Computed values

CoCl adsorbed on Al/Co-terminated CoAl(110) precovered with 3.3 CH3CH(CH2)CH3 per nm², 0.91 nm² cell; rev-vdW-DF2 (remark: this method missed its lab check on clean surfaces); formation energy E_f with respect to solid cobalt and gaseous HCl and H2: -0.89 eV
COOH adsorbed on the Mo(110) surface precovered with 2.9 × 10^14 (CH3)3CN/cm², 1.75 nm² surface supercell; rev-vdW-DF2 (remark: this method missed its lab check on clean surfaces); energy of formation from H2O(g), CH4(g) and H2(g): 0.72 eV
atomic H on Al–Ni-terminated NiAl(110) in the presence of 3.2 adsorbed PF3 per nm², 0.94 nm² surface supercell; r²SCAN+rVV10//rev-vdW-DF2 (remark: the same calculation in rev-vdW-DF2 missed its lab check on clean surfaces); formation energy relative to H2(g): -0.45 eV; shift in adsorption energy vs. the clean surface (positive if weaker): 0.00 eV
SiH3 adsorbed on Si-terminated IrSi(011) (axes b < a < c) precovered with 15.3 Si per nm², 1.57 nm² surface supercell; optB88-vdW//rev-vdW-DF2 (remark: the same calculation in rev-vdW-DF2 missed its lab check on clean surfaces; the layer is metastable); formation energy relative to SiH4(g) and H2(g): -0.93 eV
SiH3 adsorbed on Ni/Si-terminated NiSi(111) precovered with 7.8 Ni per nm², 1.16 nm² cell; RPBE//rev-vdW-DF2 (remark: the same calculation in rev-vdW-DF2 missed its lab check on clean surfaces; an adsorbed state may be short-lived); formation energy relative to SiH4(g) and H2(g): -1.12 eV; shift in adsorption energy vs. the clean surface (positive if weaker): -0.59 eV
Hf on Zn's site near the interface of amorphous HfO2 on amorphous InGaZn4O7, 4.1 Å into the amorphous InGaZn4O7 from interface 1, at a site bonded to 4 O, Fermi level at the VBM of amorphous InGaZn4O7, against hcp Hf and hcp Zn; DFT-HSE06 (remark: one site in one model; a hybrid's energy for a metal is a doubtful reference; not checked against measurements); formation energy of the defect with charge q = +2: -9.47 eV
missing As atom near the Al2O3/GaAs(001) interface, As-terminated on the GaAs side, 6.5 Å into the GaAs from interface 1, the upper As-terminated (001) face of GaAs against Al2O3, at a site bonded to 4 Ga, Fermi level at the VBM of GaAs, against grey As; HISS (remark: one site in one model; the defect moves or rebonds away from this site; not converged with the cell's size; not checked against measurements); formation energy of the defect with charge q = -2: 6.29 eV; formation energy of the defect with charge q = -3: 6.99 eV
Ta(CH3OH)(CH3O)4(NH2) adsorbed on N-terminated ε-TaN(10-11); optB88-vdW//rev-vdW-DF2 (remark: the same calculation in rev-vdW-DF2 missed its lab check; some starts fell apart, so it may be short-lived); ΔE_form, energy zero set by solid Ta and CH4, H2O, NH3 and H2 gases: -3.18 eV
CH3NH adsorbed on Al/Cu-terminated η2-CuAl(001) (axes b < c < a); optB88-vdW//rev-vdW-DF2 (remark: the same calculation in rev-vdW-DF2 missed its lab check); energy of formation from CH4(g), NH3(g) and H2(g): -0.44 eV
an O vacancy near the interface of Al2O3 on Ge(001), 6.0 Å into the amorphous Al2O3 from interface 2, the lower (001) face of Ge against Al2O3, at a site bonded to 3 Al, Fermi level at the VBM of Ge, against O2 molecules; DFT-r2SCAN (remark: one site in one model; includes a wider rearrangement of the stack; not converged with the cell's size; a lower structure may be missing; not checked against measurements); formation energy of the defect with charge q = +2: 4.79 eV
PF2 on the (100) surface of rhodium; rev-vdW-DF2 (remark: this method missed its lab check); energy of formation from HF(g), PH3(g) and H2(g): -3.07 eV
O_i in a-In-Ga-Zn-O (In:Ga:Zn = 5:1:6), site that relaxes to a peroxide ion in charge state 0, with one O bonded to two Zn at 1.97 and 1.99 Å and the second O to two In at 2.15 and 2.24 Å, EF = E_CBM, μ referenced to ½O2; HISS (remark: a learned potential made the glass; not checked against measurements, and a related check on crystals missed; one site in one model; includes a lasting rearrangement of the glass); formation energy at charge -2: -1.34 eV
SiH2CH3 adsorbed on Ni-terminated δ-Ni2Si(100) (axes b < a < c) precovered with 22.9 Ni per nm², 1.05 nm² cell; rev-vdW-DF2 (remark: this method missed its lab check on clean surfaces); energy of formation from CH4(g), SiH4(g) and H2(g): -2.16 eV; shift in adsorption energy vs. the clean surface (positive if weaker): -0.42 eV
Ir(C2H4)2Cp adsorbed on Ir(111) precovered with 5.6 NH per nm², 1.61 nm² surface supercell; r²SCAN+rVV10//rev-vdW-DF2 (remark: the same calculation in rev-vdW-DF2 missed its lab check on clean surfaces; the search may have missed a lower arrangement of the layer); formation energy (against Ir(C2H4)2Cp(g)): -1.12 eV
CHN(CH)CH2CH2N/CoSi2(110) with mixed Co/Si termination; RPBE//rev-vdW-DF2 (remark: the same calculation in rev-vdW-DF2 missed its lab check); energy of formation from CH4(g), NH3(g) and H2(g): 6.05 eV
atomic H adsorbed on Al-terminated Al3Ta(110) precovered with 17.2 Al per nm², 1.4 nm² cell; RPBE//rev-vdW-DF2 (remark: the same calculation in rev-vdW-DF2 missed its lab check on clean surfaces); formation energy relative to H2(g): 0.14 eV; shift in adsorption energy vs. the clean surface (positive if weaker): -0.01 eV
RuF adsorbed on Ru/Si-terminated CsCl-type RuSi(110) precovered with 14.4 Ru per nm², 0.97 nm² surface supercell; rev-vdW-DF2 (remark: this method missed its lab check on clean surfaces; the surface itself rearranges; the program warned about an electronic state); formation energy E_f with respect to solid ruthenium and gaseous HF and H2: -1.10 eV; shift in adsorption energy vs. the clean surface (positive if weaker): -1.98 eV
atomic H on MeCp-precovered (2.5 nm⁻²) Ru(0001), 1.59 nm² surface supercell; RPBE//rev-vdW-DF2 (remark: the same calculation in rev-vdW-DF2 missed its lab check on clean surfaces); formation energy relative to H2(g): -0.40 eV
interstitial H near the interface of orthorhombic HfO2(100) on amorphous Al2O3, 6.3 Å into the orthorhombic HfO2 from interface 2, bonded to 1 O at charge +1, bonded to 2 Hf at charge -1, Fermi level at the VBM of orthorhombic HfO2, against H2 molecules; HISS (remark: one site in one model; its depth differs with its charge; not checked against measurements); formation energy of the defect with charge q = +1: -3.44 eV
O at an interstitial site near the interface between (001)-oriented bixbyite In2O3 and an amorphous Al2O3 overlayer, 2.7 Å into the amorphous Al2O3 from interface 2, bonded to 1 Al + 1 In + 1 O at charge +2, bonded to 2 Al + 2 In at charge -2, Fermi level at the VBM of bixbyite In2O3, against O2 molecules; DFT-r2SCAN (remark: one site in one model; not converged with the cell's size; its depth differs with its charge; not checked against measurements); formation energy of the defect with charge q = +2: -0.33 eV
Ni(CH3N(CH3)CH2CHN(CH3)CH3)Cl2 adsorbed on a (111)-oriented nickel substrate; r²SCAN+rVV10//rev-vdW-DF2 (remark: the same calculation in rev-vdW-DF2 missed its lab check; some starts fell apart, so it may be short-lived); ΔE_form, energy zero set by solid Ni and CH4, NH3, HCl and H2 gases: 2.58 eV
Al(CH3CH(CH2)CH3)(EtCp) adsorbed on Al-terminated Ni2Al3(10-11); RPBE//rev-vdW-DF2 (remark: the same calculation in rev-vdW-DF2 missed its lab check; an adsorbate's ring lies on the surface, and has nearly left its metal); formation energy E_f with respect to solid aluminum and gaseous CH4 and H2: 11.03 eV
N(CH3)2 on Si-terminated Mo3Si(110) with 8.9 C atoms per nm² preadsorbed, 1.35 nm² surface supercell; RPBE//rev-vdW-DF2 (remark: the same calculation in rev-vdW-DF2 missed its lab check on clean surfaces; the surface itself rearranges; may include a further rebuilding of the surface); energy of formation from CH4(g), NH3(g) and H2(g): 1.53 eV; shift in adsorption energy vs. the clean surface (positive if weaker): -0.62 eV
SiH2I adsorbed on Si-terminated PtSi(011) (axes b < a < c) precovered with 3.8 CH3 per nm², 1.58 nm² surface supercell; optB88-vdW//rev-vdW-DF2 (remark: the same calculation in rev-vdW-DF2 missed its lab check on clean surfaces); energy of formation from SiH4(g), HI(g) and H2(g): -1.84 eV; shift in adsorption energy vs. the clean surface (positive if weaker): -0.03 eV
N on O's site near the interface of amorphous Al2O3 on amorphous InGa3Zn2O8, 6.3 Å into the amorphous InGa3Zn2O8 from interface 1, at a site bonded to 1 Ga + 2 In + 1 Zn, Fermi level at the VBM of amorphous InGa3Zn2O8, against N2 molecules and O2 molecules; HISS (remark: one site in one model; includes a wider rearrangement of the stack; a lower state of another sort isn't counted; not converged with the cell's size; an unsure charge correction; not checked against measurements); formation energy of the defect with charge q = +4: -7.10 eV
O vacancy defect near the interface of an amorphous Al2O3 film with a β-Ga2O3(-201) substrate, 3.1 Å into the amorphous Al2O3 from interface 1, at a site bonded to 3 Al, Fermi level at the VBM of β-Ga2O3, against O2 molecules; DFT-r2SCAN (remark: one site in one model; a lower structure may be missing; not checked against measurements); formation energy of the defect with charge q = +2: -0.69 eV
CH3CNC(CH2)CH2 adsorbed on Al/Cu-terminated θ-CuAl2(101); RPBE//rev-vdW-DF2 (remark: the same calculation in rev-vdW-DF2 missed its lab check); energy of formation from CH4(g), NH3(g) and H2(g): 7.17 eV
interstitial H near the interface of Hf0.5Zr0.5O2/SiO2 on Si(001), 1.7 Å into the amorphous SiO2 from interface 2, the first interface of SiO2 with Hf0.5Zr0.5O2, bonded to 1 O at charge +1, bonded to 2 Hf at charge -1, Fermi level at the VBM of Si, against H2 molecules; DFT-HSE06 (remark: one site in one model; its depth differs with its charge; not checked against measurements); formation energy of the defect with charge q = -1: 0.80 eV
interstitial O in amorphous InGaZnO4 of low density (5.53 g/cm³), at a site where it rests at charge 0 as a peroxide ion, with O bonded to Ga at 1.87 Å, Zn at 1.95 Å, and O bonded to Zn at 1.96 Å, Zn at 2.19 Å, Fermi level at the conduction band minimum, against ½O2; HISS (remark: a learned potential made the glass; not checked against measurements, and a related check on crystals missed; a single hole may be bound too weakly; one site in one model); formation energy at charge -1: -0.71 eV
V_Ga near the interface of SiO2 on the polar faces of Al0.25Ga0.75N, 5.8 Å into the Al0.25Ga0.75N from interface 1, the metal face, (0001), of Al0.25Ga0.75N against SiO2, at a site bonded to 4 N, Fermi level at the VBM of Al0.25Ga0.75N, against α-Ga; DFT-r2SCAN (remark: one site in one model; the defect moves or rebonds away from this site; an unsure charge correction; not checked against measurements); formation energy of the defect with charge q = +3: 6.32 eV
V_O defect in the interface region of SiO2 on GaN(1-100), interface 1, 4.5 Å into a-SiO2, site CN = 2 (Si), εF at VBM of GaN, μ set by the O2 molecule; DFT-r2SCAN (remark: one site in one model; not checked against measurements); formation energy of the defect with charge q = +1: 5.63 eV; formation energy of the defect with charge q = 0: 5.55 eV
Fe_In near the a-HfO2/a-In3GaZn2O8 interface, 0.7 Å into the amorphous In3GaZn2O8 from interface 2, at a site bonded to 6 O, Fermi level at the VBM of amorphous In3GaZn2O8, against bcc Fe and tetragonal In; HISS (remark: one site in one model; includes a wider rearrangement of the stack; a hybrid's energy for a metal is a doubtful reference; not checked against measurements); formation energy of the defect with charge q = +1: -1.24 eV